AlNbO4 (aluminium niobate) [No. 12] was studied in r2SCAN, where its splitting of the top two valence bands equals 0.08 eV.

Within r²SCAN+rVV10, Na2Tl2OBr2 [I4/mmm] is found to have a splitting of the top two valence bands of 0.47 eV.

C16H8F6O6S2 [No. 2] was studied in r²SCAN+rVV10, where its splitting of the top two valence bands equals 1.34 eV.

Within r²SCAN+rVV10, the mercury tin selenide Hg2SnSe4 [No. 82] is found to have a splitting of the top two valence bands of 0.00 eV.

Within r2SCAN, O10PbS3 [No. 60] is found to have a splitting of the top two valence bands of 0.00 eV.

Within r²SCAN+rVV10, the cesium calcium samarium chloride CsCaSmCl6 [No. 163] is found to have a splitting of the top two valence bands of 0.00 eV.

Within r2SCAN, O19Sb6Sr4 [No. 197] is found to have a splitting of the top two valence bands of 0.00 eV.

the yttrium indium neptunium oxide Y2InNpO8 [No. 65] was studied in r2SCAN, where its splitting of the top two valence bands equals 0.06 eV.

Within r2SCAN, β-AlBO4Pb is found to have a splitting of the top two valence bands of 0.26 eV.

the francium lithium copper chloride FrLiCu2Cl4 [No. 23] was studied in r²SCAN+rVV10, where its splitting of the top two valence bands equals 0.69 eV.

needle-like SrHfSe3 [Pnma] was studied in r²SCAN+rVV10, where its splitting of the top two valence bands equals 0.12 eV.

Y2Te3 (yttrium sesquitelluride) [No. 70] was studied in r²SCAN+rVV10, where its splitting of the top two valence bands equals 0.00 eV.

CFN2Y [No. 11] was studied in r2SCAN, where its splitting of the top two valence bands equals 0.04 eV.

the cesium cadmium tin fluoride Cs3Cd2SnF9 [No. 164] was studied in r2SCAN, where its splitting of the top two valence bands equals 2.64 eV.

SrCaHfTiO6 [F-43m] was studied in r2SCAN, where its splitting of the top two valence bands equals 0.00 eV.

the cesium rubidium neodymium fluoride Cs2RbNdF6 [No. 14] was studied in r2SCAN, where its splitting of the top two valence bands equals 0.00 eV.

Within r2SCAN, AsCsF4O [No. 14] is found to have a splitting of the top two valence bands of 0.00 eV.

Within r²SCAN+rVV10, Cl24CuGa6Sb7Te8 [No. 2] is found to have a splitting of the top two valence bands of 0.27 eV.

Within r²SCAN+rVV10, Li3YBr6 (lithium yttrium bromide) [No. 5] is found to have a splitting of the top two valence bands of 0.00 eV.

K2BeSnCl6 [R3] was studied in r²SCAN+rVV10, where its splitting of the top two valence bands equals 1.26 eV.

Within r²SCAN+rVV10, the potassium sodium chloride K4NaCl5 [No. 166] is found to have a splitting of the top two valence bands of 0.02 eV.

Cs2WO4 (caesium tungstate) [No. 62] was studied in r2SCAN, where its splitting of the top two valence bands equals 0.00 eV.

the lithium barium hafnium fluoride LiBaHf2F11 [No. 87] was studied in r2SCAN, where its splitting of the top two valence bands equals 0.00 eV.

BaCa6O17P4 [No. 166] was studied in r2SCAN, where its splitting of the top two valence bands equals 0.00 eV.

BiScO3 (bismuth scandium oxide) [No. 62] was studied in r2SCAN, where its splitting of the top two valence bands equals 0.00 eV.

C16H18N2O [No. 2] was studied in r²SCAN+rVV10, where its splitting of the top two valence bands equals 0.10 eV.

Within r²SCAN+rVV10, the strontium lanthanum silver sulfide SrLaAgS3 [No. 11] is found to have a splitting of the top two valence bands of 0.23 eV.

Within r²SCAN+rVV10, the zinc indium selenide Zn3In2Se6 [No. 146] is found to have a splitting of the top two valence bands of 0.01 eV.

Within r2SCAN, the magnesium mercury tin sulfide MgHgSnS4 [No. 74] is found to have a splitting of the top two valence bands of 0.03 eV.

Within r2SCAN, AgSnO(PO4) [C2/c] is found to have a splitting of the top two valence bands of 0.19 eV.

Within r²SCAN+rVV10, the thallium promethium yttrium sulfide Tl3PmY2S6 [No. 12] is found to have a splitting of the top two valence bands of 1.06 eV.

RbHg2O2 [P-1] was studied in r2SCAN, where its splitting of the top two valence bands equals 0.12 eV.